Computed values

## Mo5Ir4Rh in P4/mmm, (110) surface, 3.9 Å film
PBEsol results
surface energy: 3.27 J/m²

## Li₆AsSb in P6̄m2, neutral interstitial fluorine (Fᵢ), 24-site supercell
PBEsol results
largest shift of a host atom: 1.100 Å

## Sc₅Sb₄S (110) surface in I4/mmm, 5.7 Å thick
PBEsol results
calculated band gap: 0.00 eV

## Y3MnAl3Ge2 in P-62m, neutral Y-on-Al antisite, 27-atom cell
PBEsol+DMFT results
remark: not the ground state
largest lasting moment of a d shell in the paramagnet: 2.558 μB
largest instantaneous moment of a d shell: 2.950 μB

## CrIr₂ in P6̄2m, neutral missing iridium atom (VIr) (12-fold site), supercell size: 27 atoms, chemical potential limit: Cr-rich
MACE-MPA-0 (machine-learned potential) results
formation energy: 1.77 eV

## NbAuAl in P6₃/mmc
HSE06 results
remark: doubtful: it includes the strain energy of another functional's geometry
formation energy: -0.33 eV per atom

## CdZn₄S₂Se₃ (100) surface in Imm2, 3.9 Å thick
HSE06 results
ionization energy: 6.46 eV

## CoCu₃Al₅ in I4̄m2
PET-OMat-S (machine-learned potential) results
bulk modulus: 98 GPa

## HgZnS₂ in P4̄m2, chlorine substitutional on sulfur (ClS), 1/16 substitution
r²SCAN results
substitution energy: 0.42 eV

## PtTe in R3̄m, tin substitutional on platinum (SnPt), Sn doping level: 12.5%
rVV10 results
density of states within about 0.4 eV of the Fermi level: 0.560 states/eV per atom

## Ta3Au in P4/mmm, (110) surface, 9.5 Å film
mBEEF results
calculated band gap: 0.00 eV
experimental value: bulk Ta3Au (A15, Pm-3n): band gap = 0 eV (a metal, no gap)

## YZnAsO in R-3m
PBEsol results
elastic constant C13: 54.72 GPa
elastic constant C33: 182.2 GPa
elastic constant C44: 47.02 GPa
Poisson's ratio (Hill average): 0.273
longitudinal speed of sound in a polycrystal: 5.331 km/s
transverse speed of sound in a polycrystal: 2.979 km/s